| Crystal | Symmetry | System | Theory | Remark | Mean in-plane stress, positive in tension [GPa] |
|---|---|---|---|---|---|
| zinc-blende ZnS | - | ε_biax = -3% in the (001) plane, all other strains zero | GGA-PBEsol | doubtful | -6.144 |
| Ga1 In2 N3 | P3̄m1, trigonal | ε_biax = +3% in the (0001) plane, all other strains zero | GGA-PBEsol | - | 12.18 |
| zinc-blende GaAs | F-43m | +1.5% biaxial strain in the (001) plane | GGA-PBEsol | doubtful | 1.496 |
| delafossite CuGaO₂ | - | biaxially strained by +1% in the (0001) plane | DFT-LDA | doubtful | 2.552 |
| BaCu2S2 | I4/mmm | -3% biaxial strain in the (001) plane | GGA-PBEsol | doubtful | -4.721 |